Simulation summary

At the r2SCAN level, interstitial C paired with interstitial O in Co in No. 225 (108-site cell, pair distance 2.58 Å, 2 common host neighbours, C and O with 6 and 6 Co neighbours respectively, moments antiparallel) shows a magnetic moment on the C atom of 0.16 μ_B and a magnetic moment on the O atom of 0.19 μ_B.